Simulation summary

## H-covered Si(001)-(2×1) whose reaction site has one Ge atom directly underneath, reaction SiCl2(g) + H* → SiHCl2* (insertion in a surface bond) at a surface Si atom, lateral cell area of 2.36 nm²
transition-state theory on HSE06-D3(BJ)//r2SCAN+rVV10 results
remark: not checked against measurements
common logarithm of the rate constant in s⁻¹ for the adsorbed reactant to cross the barrier at 800 °C: 8.8
common logarithm of the rate constant in s⁻¹ for the adsorbed reactant to cross the barrier at 1000 °C: 9.3

## hydroxylated α-Al2O3(0001), with 5.1 terminal OH and 5.1 bridging OH per nm², reaction O-H* + SiMe3(NMe2) → O-SiMe3* + HNMe2 (first ligand exchange), lateral cell area of 1.37 nm²
transition-state theory on ωB97M-V//r2SCAN+rVV10 results
remark: r2SCAN+rVV10 missed its lab check on barriers
common logarithm of the rate constant in s⁻¹ for the adsorbed reactant to cross the barrier at 100 °C: 2.5
common logarithm of the rate constant in s⁻¹ for the adsorbed reactant to cross the barrier at 200 °C: 4.6
common logarithm of the rate constant in s⁻¹ for the adsorbed reactant to cross the barrier at 300 °C: 6.0
common logarithm of the rate constant in s⁻¹ for the adsorbed reactant to cross the barrier at 400 °C: 7.0

## SiO2(101) surface (α-cristobalite) bearing 4.9 OH/nm² as single silanols, reaction O-SiMe3* + SiCl4 → O-SiCl3* + SiMe3Cl (inhibitor's displacement; following O-H* + SiMe3(NMe2) → O-SiMe3* + HNMe2; the grafted Si is bonded to one O of the surface), lateral cell area of 1.63 nm²
transition-state theory on r2SCAN+rVV10 results
remark: not checked against measurements
common logarithm of the rate constant in s⁻¹ for the adsorbed reactant to cross the barrier at 300 °C: -14.5
common logarithm of the rate constant in s⁻¹ for the adsorbed reactant to cross the barrier at 400 °C: -10.8

## Si(110) surface with all other surface sites capped by H, reaction SiHCl3(g) → SiHCl2* + Cl* (dissociative adsorption) at two top atoms that surface each other across a trough (bare Si and bare Si), lateral cell area of 1.25 nm²
transition-state theory on r2SCAN+rVV10 results
remark: this method missed its lab check on barriers
common logarithm of the rate constant in s⁻¹ for the adsorbed reactant to cross the barrier at 800 °C: 10.3

## Mo(110) clean surface, reaction SiH3(NiPr2) → SiH3* + NiPr2* (dissociative adsorption), lateral cell area of 1.12 nm²
transition-state theory on RPBE//r2SCAN+rVV10 results
remark: r2SCAN+rVV10 missed its lab check on barriers; a lower path may exist
common logarithm of the rate constant in s⁻¹ for the adsorbed reactant to cross the barrier at 100 °C: 7.8
common logarithm of the rate constant in s⁻¹ for the adsorbed reactant to cross the barrier at 200 °C: 8.9
common logarithm of the rate constant in s⁻¹ for the adsorbed reactant to cross the barrier at 300 °C: 9.7
common logarithm of the rate constant in s⁻¹ for the adsorbed reactant to cross the barrier at 400 °C: 10.2

## clean strained-Si (001) surface (2×1, +3.0% in-plane strain), reaction P (adatom) + Si (top layer) → P (top layer) + Si (adatom) (an adatom's exchange into the top layer), lateral cell area of 2.51 nm²
transition-state theory on r2SCAN+rVV10 results
remark: not checked against measurements; a bare dimer is flat rather than buckled in some state; a structure isn't fully relaxed; its electronic state is in doubt; on this stretched face a flat dimer may be lower
common logarithm of the reaction rate constant over the barrier (s⁻¹) at T = 400 °C: 5.1
common logarithm of the reaction rate constant over the barrier (s⁻¹) at T = 600 °C: 6.9
common logarithm of the reaction rate constant over the barrier (s⁻¹) at T = 800 °C: 8.1
common logarithm of the reaction rate constant over the barrier (s⁻¹) at T = 1000 °C: 8.9

## Ir(111) whose terrace holds 1.0 F atoms per nm², etch step *IrF + *F → IrF2(g) (the Ir is an adatom, and takes F from the terrace), A = 1.02 nm² per surface cell
transition-state theory on r2SCAN+rVV10 results
remark: not checked against measurements; a structure isn't fully relaxed; the products lie above the transition state
log10(k [s⁻¹]) of the activated step at 25 °C: 3.5
log10(k [s⁻¹]) of the activated step at 250 °C: 7.4
log10(k [s⁻¹]) of the activated step at 600 °C: 9.5

## otherwise adsorbate-free β2(2×4) GaAs(001), reaction PH2* → PH* + H* (decomposition of an adsorbed fragment; the group's H moves to a surface As atom that is three or more bonds from its site, and its P atom bonds to a surface Ga atom that is two bonds from its site) at a threefold atom at the trench's edge and the dimer atom that it bears (Ga-PH2 and As-H), lateral cell area of 2.55 nm²
transition-state theory on HSE06-D3(BJ)//r2SCAN+rVV10 results
remark: r2SCAN+rVV10 missed its lab check on barriers
common logarithm of the reaction rate constant over the barrier (s⁻¹) at T = 400 °C: 4.6
common logarithm of the reaction rate constant over the barrier (s⁻¹) at T = 550 °C: 5.9
common logarithm of the reaction rate constant over the barrier (s⁻¹) at T = 700 °C: 6.8

## otherwise H-terminated 4H-SiC(0001), reaction C2H5* → H* + C2H4(g) (β-hydride elimination; the group's β H atom goes to the Si atom that bore the alkyl) at two neighbouring top atoms (Si-C2H5 and Si-H), lateral cell area of 0.98 nm²
transition-state theory on rev-vdW-DF2//r2SCAN+rVV10 results
remark: not checked against measurements
common logarithm of the reaction rate constant over the barrier (s⁻¹) at T = 1100 °C: 0.5
common logarithm of the reaction rate constant over the barrier (s⁻¹) at T = 1350 °C: 2.5
common logarithm of the reaction rate constant over the barrier (s⁻¹) at T = 1600 °C: 4.0

## clean (10-10)-oriented GaN surface, reaction In (adatom) + Ga (top layer) → In (top layer) + Ga (adatom) (an adatom's exchange into the top layer), lateral cell area of 1.32 nm²
transition-state theory on rev-vdW-DF2//r2SCAN+rVV10 results
remark: not checked against measurements
common logarithm of the reaction rate constant over the barrier (s⁻¹) at T = 700 °C: 3.0
common logarithm of the reaction rate constant over the barrier (s⁻¹) at T = 900 °C: 4.6
common logarithm of the reaction rate constant over the barrier (s⁻¹) at T = 1100 °C: 5.8

## bare TiN(100) facet, reaction MoO2Cl* → MoO2* + Cl* (further dissociation; following MoO2Cl2 → MoO2Cl* + Cl*; the grafted Mo is bonded to one N and one Ti of the surface), lateral cell area of 1.16 nm²
transition-state theory on rev-vdW-DF2//r2SCAN+rVV10 results
remark: not checked against measurements; other bonds change too
common logarithm of the reaction rate constant over the barrier (s⁻¹) at T = 100 °C: -2.3
common logarithm of the reaction rate constant over the barrier (s⁻¹) at T = 200 °C: 0.9
common logarithm of the reaction rate constant over the barrier (s⁻¹) at T = 300 °C: 3.0
common logarithm of the reaction rate constant over the barrier (s⁻¹) at T = 400 °C: 4.5

## β-Si3N4(0001) with mixed NH2 (6.0 per nm²) and NH (6.0 per nm²) termination, reaction N-H* + N-SiH(NMe2)2* → (N)2SiH(NMe2)* + HNMe2 (later ligand exchange; following N-H* + SiH(NMe2)3 → N-SiH(NMe2)2* + HNMe2; the grafted Si is bonded to one NH of the surface), lateral cell area of 1.50 nm²
transition-state theory on RPBE//r2SCAN+rVV10 results
remark: r2SCAN+rVV10 missed its lab check on barriers; a lower path may exist; may be largely strain
common logarithm of the reaction rate constant over the barrier (s⁻¹) at T = 100 °C: -19.0
common logarithm of the reaction rate constant over the barrier (s⁻¹) at T = 200 °C: -12.4
common logarithm of the reaction rate constant over the barrier (s⁻¹) at T = 300 °C: -8.2
common logarithm of the reaction rate constant over the barrier (s⁻¹) at T = 400 °C: -5.2

## otherwise H-covered GaN(0001), with one Sc atom in the nearest like top site that isn't bonded to the site, reaction CH3* + H* → CH4(g) (recombinative desorption) at two neighbouring top atoms (Ga-CH3 and Ga-H), H on three top atoms in four, 1.05 nm² cell
transition-state theory on r2SCAN+rVV10 results
remark: this method missed its lab check on barriers; the surface rearranged as it relaxed
common logarithm of the reaction rate constant over the barrier (s⁻¹) at T = 700 °C: -5.3
common logarithm of the reaction rate constant over the barrier (s⁻¹) at T = 900 °C: -2.2
common logarithm of the reaction rate constant over the barrier (s⁻¹) at T = 1100 °C: 0.1

## otherwise clean GaN(10-10) surface, reaction In(CH3)2* → InCH3* + CH3* (decomposition of an adsorbed fragment; the group's CH3 moves to a surface Ga atom that is three or more bonds from its site, and its In atom bonds to a surface N atom that is two bonds from its site) at two bonded surface atoms (Ga-H and N-In(CH3)2), lateral cell area of 1.32 nm²
transition-state theory on rev-vdW-DF2//r2SCAN+rVV10 results
remark: r2SCAN+rVV10 missed its lab check on barriers; the surface rearranged as it relaxed
common logarithm of the reaction rate constant over the barrier (s⁻¹) at T = 700 °C: 11.4
common logarithm of the reaction rate constant over the barrier (s⁻¹) at T = 900 °C: 11.5
common logarithm of the reaction rate constant over the barrier (s⁻¹) at T = 1100 °C: 11.6

## Al(111) whose terrace holds 0.9 F atoms per nm², etch step *AlF + *F → AlF2(g) (the Al is an adatom, and takes F from the terrace), A = 1.10 nm² per surface cell
transition-state theory on rev-vdW-DF2//r2SCAN+rVV10 results
remark: not checked against measurements; the products lie above the transition state; the saddle may be that of another motion
log₁₀ k at 25 °C (k in s⁻¹, from the initial state): 11.7
log₁₀ k at 250 °C (k in s⁻¹, from the initial state): 11.9
log₁₀ k at 600 °C (k in s⁻¹, from the initial state): 12.1

## pseudomorphic Si0.75Ge0.25(001)-2×1 on the Si lattice (−1.0% strain), with co-adsorbed H on sites surrounding the reaction site, reaction Si2H6(g) → SiH3* + SiH3* (dissociative adsorption; SiH3 goes to the Si atom and SiH3 to the Ge atom) at the two atoms of one dimer (bare Si and bare Ge), lateral cell area of 2.36 nm²
transition-state theory on rev-vdW-DF2//r2SCAN+rVV10 results
remark: r2SCAN+rVV10 missed its lab check on barriers; one random arrangement of the alloy
common logarithm of the rate constant in s⁻¹ for the adsorbed reactant to cross the barrier at 800 °C: 9.4
common logarithm of the rate constant in s⁻¹ for the adsorbed reactant to cross the barrier at 1000 °C: 9.9